Computed values

Bi_As at the Al0.25Ga0.75As/GaAs(001) interface, areal density 1.56 × 10¹⁴ cm⁻² / HSE06 / interfacial segregation energy relative to bulk GaAs 0.00 eV / interfacial segregation energy relative to bulk Al0.25Ga0.75As -0.08 eV / energy change on moving the impurity from the interior of GaAs to the interior of Al0.25Ga0.75As 0.08 eV / band offset shift (Al0.25Ga0.75As − GaAs) 0.00 eV
a-HfO2 covered by largely disordered Y3Ru, interfacial oxygen 7 nm⁻² / r2SCAN with HSE06 band edges (remark: a learned potential made the glass; doubtful) / p-type SBH 4.695 eV